Computed values

Q: What does SevenNet-0 (machine-learned potential) give for rhombohedral Ba2Mg3In [R-3m, no. 166]?
A: The G_VRH is 11.26 GPa, the Young's modulus E in the Hill approximation is 29.14 GPa, the elastic stiffness coefficient c11 is 40.63 GPa, the elastic stiffness coefficient c12 is 17.20 GPa, the elastic stiffness coefficient c13 is 15.78 GPa and the elastic stiffness coefficient c33 is 34.00 GPa.

Task: estimate the PET-OMAD-S (machine-learned potential) result for cubic BaSr3Mg4 [Im-3m, no. 229].
Answer: G_VRH 11.04 GPa, Young's modulus E in the Hill approximation 27.70 GPa, highest Γ-point phonon frequency of the simulation cell 169.5 cm-1, alloy formation enthalpy from the Pmma parent compounds BaMg and SrMg 5.336 meV per atom, Poisson's ratio (Hill) 0.255 and polycrystalline longitudinal sound velocity 3.424 km/s

Task: estimate the PBEsol+D3(BJ)-ATM result for cubic NaTaF6 [Fm-3m, no. 225].
Answer: G_VRH 10.41 GPa, Young's modulus E in the Hill approximation 27.45 GPa, elastic stiffness coefficient c11 64.32 GPa, elastic stiffness coefficient c12 5.63 GPa and elastic stiffness coefficient c44 4.29 GPa

Q: What does SevenNet-0 (machine-learned potential) give for rhombohedral Cs2K2ZnSb2 [R-3m, no. 166]?
A: The G_VRH is 4.57 GPa, the Young's modulus E in the Hill approximation is 11.23 GPa, the elastic stiffness coefficient c11 is 12.29 GPa, the elastic stiffness coefficient c12 is 4.43 GPa, the elastic stiffness coefficient c13 is 3.06 GPa and the elastic stiffness coefficient c33 is 16.51 GPa.